Calculated properties

cleavage of the Si–Cl bond in the Si(SiH3)3–Cl cluster model of halogen-etched silicon by HF2⁻ in aqueous solution, no explicit water beyond the model, etchant concentration 1 mol·L⁻¹, associative mechanism by ωB97M-V/C-PCM//B3LYP-D4 (remark: this method missed its lab check; no saddle was found, so a constrained structure stands in for it; in ωB97M-V/SMD it lies below a neighboring minimum, so is no barrier from that side; with so few waters the separated reactants lie too high, so the etchant seems too reactive) => Gibbs free energy of the first transition state (Si-F bond formation and H transfer) relative to the separated reactants at 25 °C 23.6 kJ mol⁻¹
H2O2/HF-mediated oxidation of the Ge-Ge bond of Ge(GeH3)2(OH)-GeH3 (cluster model for Ge) in water, 3 extra waters included explicitly, relative to the preassociated etchant at 1 M, multistep oxidation path by ωB97M-V/C-PCM//B3LYP-D4 (remark: this method missed its lab check; no saddle was found, so a constrained structure stands in for it) => Gibbs free energy of the first transition state (Ge-O bond formation and H transfer) relative to the separated reactants at 25 °C 88.9 kJ mol⁻¹
the aqueous cleavage of the Ge-Ge bond of GeH(GeH3)2-GeH3 (a cluster model of germanium) by NH2O⁻, 3 further explicit waters, etchant at 1 mol/L, direct path with no adduct by ωB97M-V/SMD//B3LYP-D4 (remark: this method missed its lab check; no saddle was found, so a constrained structure stands in for it; in ωB97M-V/SMD it lies below a neighboring minimum, so is no barrier from that side) => G(TS1) − G(separated reactants) for Ge-O formation and Ge-Ge cleavage at 25 °C 76.1 kJ mol⁻¹
splitting of the Si–Si bond of the Si model cluster SiH3-SiH3 on reaction with the OH⁻ anion under aqueous conditions, no explicit water beyond the model, etchant concentration 1 mol·L⁻¹, associative mechanism by DLPNO-CCSD(T)/CBS//B3LYP-D4 plus ωB97M-V/SMD solvation (remark: this method missed its lab check; the vibrations don't confirm a saddle; with so few waters the separated reactants lie too high, so the etchant seems too reactive) => Gibbs free energy of the first transition state (Si-O bond formation) relative to the separated reactants at 25 °C 31.5 kJ mol⁻¹
H3PO4 attack on a SnF3-OSn(OH)3 cluster representing SnO2 with Sn–O bond rupture in aqueous medium, 3 extra explicit H2O, [etchant] = 1 M, incoming ligand coordinates to the metal first by ωB97M-V/C-PCM//B3LYP-D4 (remark: this method missed its lab check; no saddle was found, so a constrained structure stands in for it; includes the metal's uptake of water; the metal may hold too few waters; forms with a further bridge, which can be much lower, were left out) => Gibbs free energy of the first transition state (Sn-O bond formation) relative to the separated reactants at 25 °C -124.6 kJ mol⁻¹, ΔG‡(TS2) with respect to the separated reactants for Sn–O bond scission at 25 °C -112.6 kJ mol⁻¹
oxidative attack of peroxyacetic acid on the Si-C bond of Si(OH)2F-CH3 (a low-k organosilicate cluster model) in aqueous solution, microsolvated by 3 additional H2O, c(etchant) = 1 mol/L, oxidation in multiple steps by LC-ωPBE-D3(BJ)/SMD//B3LYP-D4 (remark: this method missed its lab check; in ωB97M-V/SMD it lies below a neighboring minimum, so is no barrier from that side) => Gibbs free energy of the first transition state (Si-O bond formation and H transfer) relative to the separated reactants at 25 °C 62.9 kJ mol⁻¹
wet chemical oxidation of the Si-Si bond of Si(OH)3-SiH2F (Si cluster model) with aqueous H2O2, microsolvated by 3 additional H2O, c(etchant) = 1 mol/L, oxidation in multiple steps by PBE0-D3(BJ)/SMD//B3LYP-D4 (remark: this method missed its lab check; in ωB97M-V/SMD it lies below a neighboring minimum, so is no barrier from that side) => Gibbs free energy of the first transition state (Si-O bond formation and H transfer) relative to the separated reactants at 25 °C 26.7 kJ mol⁻¹
OH⁻ + N(CH3)4⁺ cleavage of the B-O bond, borosilicate glass cluster model BF2-OSi(OH)3, in water, 3 extra explicit H2O, [preassociated etchant] = 1 M, associative mechanism by ωB97M-V/SMD//B3LYP-D4 (remark: this method missed its lab check; no saddle was found, so a constrained structure stands in for it; in ωB97M-V/SMD it lies below a neighboring minimum, so is no barrier from that side) => ΔG‡(TS1) relative to separated reactants (B–O formation + 2 H transfers, 25 °C) -29.3 kJ mol⁻¹
aqueous cleavage of the B-O bond of BF2-OSi(OH)3 (a cluster model of borosilicate glass) by F⁻ with NH4⁺, 3 extra explicit H2O, [preassociated etchant] = 1 M, associative mechanism by PBE0-D3(BJ)/SMD//B3LYP-D4 (remark: this method missed its lab check; no saddle was found, so a constrained structure stands in for it; in ωB97M-V/SMD it lies below a neighboring minimum, so is no barrier from that side) => ΔG‡(TS1) relative to separated reactants (B–O formation + 2 H transfers, 25 °C) 5.9 kJ mol⁻¹
the aqueous cleavage of the Ge-Ge bond of GeH2(OH)-GeH3 (a cluster model of germanium) by water (helped by NH3), 3 further explicit waters, etchant at 1 mol/L, associative path by PBE0-D3(BJ)/SMD//B3LYP-D4 (remark: this method missed its lab check; in ωB97M-V/SMD it lies below a neighboring minimum, so is no barrier from that side) => Gibbs free energy of the first transition state (Ge-O bond formation and H transfer) relative to the separated reactants at 25 °C 44.7 kJ mol⁻¹
OH⁻ attack on an In(OH)2(H2O)-PH2 cluster representing InP with In–P bond rupture in aqueous medium, hydrolytic pathway, 1 M etchant, 3 added explicit waters by PBE0-D3(BJ)/SMD//B3LYP-D4 (remark: this method missed its lab check; includes the metal's uptake of water; the metal may hold too few waters) => ΔG_TS1 vs. separate reactants (In-P breaking, 25 °C) 72.7 kJ mol⁻¹, G(INT) − G(separated reactants), bond broken, no new non-aqua group on the metal, 25 °C 59.1 kJ mol⁻¹
wet-etch step in which aqueous F⁻ breaks the Sc-O bond of the Sc2O3 cluster model Sc(OH)F(H2O)-OSc(OH)2(H2O), 3 extra explicit H2O, [etchant] = 1 M, incoming ligand coordinates to the metal first by ωB97M-V/SMD//B3LYP-D4 (remark: this method missed its lab check; includes the metal's uptake of water; the metal may hold too few waters; forms with a further bridge, which can be much lower, were left out) => Gibbs free energy of the first transition state (Sc-F bond formation) relative to the separated reactants at 25 °C -36.4 kJ mol⁻¹, ΔG‡(TS2) with respect to the separated reactants for Sc–O bond scission at 25 °C -48.4 kJ mol⁻¹
the aqueous cleavage of the Si-C bond of SiF3-CH2Cl (a cluster model of a low-k film, as made or after a plasma) by water, 3 further explicit waters, in pure water, associative path by DLPNO-CCSD(T)/CBS//B3LYP-D4 plus ωB97M-V/SMD solvation (remark: this method missed its lab check; no saddle was found, so a constrained structure stands in for it) => Gibbs free energy of the first transition state (Si-O bond formation) relative to the separated reactants at 25 °C 24.0 kJ mol⁻¹
H3PO4-assisted Si-O hydrolysis step in aqueous etching of SiO2 (modeled by the SiF3-OSi(OH)F2 cluster), associative attack at 1 molar etchant, with 3 more water molecules included explicitly by r²SCAN-D4/SMD//B3LYP-D4 (remark: this method missed its lab check; no saddle was found, so a constrained structure stands in for it) => Gibbs free energy of the first transition state (Si-O bond formation) relative to the separated reactants at 25 °C 10.4 kJ mol⁻¹
the aqueous cleavage of the Si-O bond of Si(C(CH3)3)(OH)2-OSiH3 (a cluster model of a low-k film or a silane's monolayer) by water (helped by H3PO4), 3 further explicit waters, etchant at 1 mol/L, associative path by LC-ωPBE-D3(BJ)/SMD//B3LYP-D4 (remark: this method missed its lab check; in ωB97M-V/SMD it lies below a neighboring minimum, so is no barrier from that side) => ΔG‡(TS1) relative to separated reactants (Si–O formation + 2 H transfers, 25 °C) 108.0 kJ mol⁻¹
the aqueous cleavage of the Si-O bond of Si(OH)3-OH by water (helped by H2SO4), 3 further explicit waters, etchant at 1 mol/L, its parts already together, associative path by ωB97M-V/SMD//B3LYP-D4 (remark: this method missed its lab check; in ωB97M-V/SMD it lies below a neighboring minimum, so is no barrier from that side) => Gibbs free energy of the first transition state (Si-O bond formation and H transfer) relative to the separated reactants at 25 °C 51.1 kJ mol⁻¹, Gibbs free energy change from the isolated reactants to the second transition state (hydrogen transfer) at 25 °C 52.9 kJ mol⁻¹
Si-Cl bond breaking on halogen-etched silicon with H2O as the attacking species (Si(SiH3)3-Cl cluster, aq.), extra explicit H2O: 2, medium: pure water, mechanism: associative by ωB97M-V/SMD//B3LYP-D4 (remark: this method missed its lab check; no saddle was found, so a constrained structure stands in for it) => Gibbs free energy of the first transition state (Si-O bond formation) relative to the separated reactants at 25 °C 23.3 kJ mol⁻¹
OH⁻ attack on a SiF3-OSiH3 cluster representing SiO2 with Si–O bond rupture in aqueous medium, etchant 1 mol dm⁻³, 1 additional explicit solvent water, associative mechanism by ωB97M-V/C-PCM//B3LYP-D4 (remark: this method missed its lab check; no saddle was found, so a constrained structure stands in for it; with so few waters the separated reactants lie too high, so the etchant seems too reactive) => Gibbs free energy of the first transition state (Si-O bond formation and H transfer) relative to the separated reactants at 25 °C 31.7 kJ mol⁻¹
the aqueous cleavage of the Si-Cl bond of Si(SiH3)3-Cl (a cluster model of silicon after a halogen's etch) by acid hydrolysis with H3O⁺, 2 further explicit waters, etchant at 1 mol/L, associative path by ωB97M-V/C-PCM//B3LYP-D4 (remark: this method missed its lab check; no saddle was found, so a constrained structure stands in for it; probably too high, as the hydronium must stay beside the bond) => Gibbs free energy of the first transition state (Si-O bond formation) relative to the separated reactants at 25 °C 91.9 kJ mol⁻¹, Gibbs free energy ΔG at 25 °C of the second transition state, in which the Si–Cl bond breaks and H is transferred, referenced to infinitely separated reactants 95.2 kJ mol⁻¹
aqueous-phase HO2⁻ oxidation of the Si-H bond, with SiH2(NH2)-H as a cluster model of hydrogen-rich nitride or polysilazane, microsolvated by 3 additional H2O, c(etchant) = 1 mol/L, oxidation in multiple steps by ωB97M-V/SMD//B3LYP-D4 (remark: this method missed its lab check; no saddle was found, so a constrained structure stands in for it) => Gibbs free energy of the first transition state (Si-O bond formation) relative to the separated reactants at 25 °C 27.0 kJ mol⁻¹
the aqueous cleavage of the Ga-N bond of Ga(OH)2(H2O)-NHGa(OH)2(H2O) (a cluster model of GaN) by NH2OH (by its O), 3 further explicit waters, etchant at 1 mol/L, a path on which the metal first binds the new group by r²SCAN-D4/SMD//B3LYP-D4 (remark: this method missed its lab check; includes the metal's uptake of water; the metal may hold too few waters; forms with a further bridge, which can be much lower, were left out) => Gibbs free energy of the first transition state (Ga-O bond formation) relative to the separated reactants at 25 °C 6.8 kJ mol⁻¹
cleavage of the Si–H bond in the SiGe cluster model SiH(GeH3)(OH)-H by aqueous F⁻, associative attack at 1 molar etchant, with 3 more water molecules included explicitly by PBE0-D3(BJ)/SMD//B3LYP-D4 (remark: this method missed its lab check; no saddle was found, so a constrained structure stands in for it) => Gibbs free energy of the first transition state (Si-F bond formation) relative to the separated reactants at 25 °C 48.2 kJ mol⁻¹, ΔG‡(TS2) with respect to the separated reactants for Si–H bond scission at 25 °C 80.5 kJ mol⁻¹
Zr–O bond cleavage in Zr(OH)3-OZr(OH)3 (ZrO2 cluster model) by two HF molecules in aqueous solution, 3 additional explicit water molecules, 1 M preassociated etchant, incoming ligand binds to the metal first by ωB97M-V/SMD//B3LYP-D4 (remark: this method missed its lab check; includes the metal's uptake of water; the metal may hold too few waters; forms with a further bridge, which can be much lower, were left out) => Gibbs free energy of the first transition state (Zr-F bond formation) relative to the separated reactants at 25 °C -66.6 kJ mol⁻¹, Gibbs free energy of the second intermediate (bond intact, new non-water ligand on the metal) relative to the separated reactants at 25 °C -139.4 kJ mol⁻¹, TS3 free energy referenced to the free reactants (Zr-F bond making, 25 °C) -107.0 kJ mol⁻¹, G_rel of intermediate 3 (bond intact, new non-H2O ligand on metal, zero at separated reactants, 25 °C) -184.7 kJ mol⁻¹
Si-O acid hydrolysis of Si(OH)3-OH by H3O⁺(aq), etchant 1 mol dm⁻³, 1 additional explicit solvent water, associative mechanism by ωB97M-V/SMD//B3LYP-D4 (remark: this method missed its lab check; in ωB97M-V/SMD it lies below a neighboring minimum, so is no barrier from that side; with so few waters the separated reactants lie too high, so the etchant seems too reactive) => Gibbs free energy of the first transition state (Si-O bond formation and H transfer) relative to the separated reactants at 25 °C 55.6 kJ mol⁻¹, Gibbs free energy ΔG at 25 °C of the second transition state, in which the Si–O bond breaks and H is transferred, referenced to infinitely separated reactants 55.9 kJ mol⁻¹
aqueous oxidation of the Si-H bond of Si(OSiH3)3-H (a cluster model of silicon's native oxide) by H2SO5, 3 extra waters included explicitly, relative to the preassociated etchant at 1 M, multistep oxidation path by LC-ωPBE-D3(BJ)/SMD//B3LYP-D4 (remark: this method missed its lab check; a structure keeps a stray imaginary mode) => ΔG‡(TS1) relative to separated reactants (Si–O formation + 2 H transfers, 25 °C) 86.3 kJ mol⁻¹
F⁻ attack, with NH4⁺, on the Si-Si bond of SiHF-Si in water, at an edge site of a ten-atom Si cluster capped with H that models a Si(100) surface, 3 extra explicit H2O, [preassociated etchant] = 1 M, associative mechanism by ωB97M-V/C-PCM//B3LYP-D4 (remark: this method missed its lab check; no saddle was found, so a constrained structure stands in for it) => Gibbs free energy of the first transition state (Si-F bond formation) relative to the separated reactants at 25 °C 36.3 kJ mol⁻¹
the aqueous cleavage of the Ge-Ge bond of GeH(GeH3)2-GeH3 (a cluster model of germanium) by water (helped by NH3), 3 further explicit waters, etchant at 1 mol/L, direct path with no adduct by ωB97M-V/SMD//B3LYP-D4 (remark: this method missed its lab check; no saddle was found, so a constrained structure stands in for it) => G(TS1) − G(separated reactants) for Ge-O formation and Ge-Ge cleavage at 25 °C 127.0 kJ mol⁻¹
OH⁻ attack on a SiF3-OSi(OH)3 cluster representing SiO2 with Si–O bond rupture in aqueous medium, associative attack at 1 molar etchant, with 4 more water molecules included explicitly by r²SCAN-D4/SMD//B3LYP-D4 (remark: this method missed its lab check; the vibrations don't confirm a saddle) => Gibbs free energy of the first transition state (Si-O bond formation) relative to the separated reactants at 25 °C -23.6 kJ mol⁻¹
wet-etch step in which aqueous F⁻ breaks the Si-Ge bond of the SiGe cluster model SiF3-Ge(GeH3)3, associative attack at 1 molar etchant, with 3 more water molecules included explicitly by ωB97M-V/SMD//B3LYP-D4 (remark: this method missed its lab check; no saddle was found, so a constrained structure stands in for it) => Gibbs free energy of the first transition state (Si-F bond formation) relative to the separated reactants at 25 °C 31.3 kJ mol⁻¹
Si–O bond cleavage by aqueous H2PO4⁻ in the low-k organosilicate cluster model Si(OSiH3)(CH3)2-OSiH3, associative attack at 1 molar etchant, with 3 more water molecules included explicitly by PBE0-D3(BJ)/SMD//B3LYP-D4 (remark: this method missed its lab check; no saddle was found, so a constrained structure stands in for it; in ωB97M-V/SMD it lies below a neighboring minimum, so is no barrier from that side) => Gibbs free energy of the first transition state (Si-O bond formation) relative to the separated reactants at 25 °C 70.0 kJ mol⁻¹
NH2O⁻ attack on a GeH3-SiH3 cluster representing SiGe with Ge–Si bond rupture in aqueous medium, adduct-free direct pathway, 1 M etchant, 3 added explicit waters by r²SCAN-D4/SMD//B3LYP-D4 (remark: this method missed its lab check; no saddle was found, so a constrained structure stands in for it) => G_rel of the first TS (Ge-O forming, Ge-Si breaking) at 25 °C, referenced to the free reactants 112.2 kJ mol⁻¹
the aqueous cleavage of the Si-H bond of SiH(OH)2-H by water, 3 further explicit waters, in pure water, associative path by LC-ωPBE-D3(BJ)/SMD//B3LYP-D4 (remark: this method missed its lab check; in ωB97M-V/SMD it lies below a neighboring minimum, so is no barrier from that side) => Gibbs free energy of the first transition state (Si-O bond formation and H transfer) relative to the separated reactants at 25 °C 73.5 kJ mol⁻¹